Calculated properties

We ran DFT-PBE on Ni8CoMn3 in Pmmm (remark: doubtful: it includes the strain energy of another functional's geometry) and found that its enthalpy of formation is -0.08 eV per atom.